Simulation summary

At the r2SCAN+rVV10 level, the YSe (100)/Cu (110) interface, lattice match 4 shows an interfacial work of separation of 1.69 J/m^2, a minimum interfacial distance of 2.65 angstrom and a Φ(YSe) − Φ(Cu) of -1.72 eV.
According to r2SCAN+rVV10, P6/mmm ZrB2(10-11) on R-3m CuGaO2(01-12) (remark: this method failed a lab check: work of separation) has an interfacial work of separation of 1.65 J/m^2.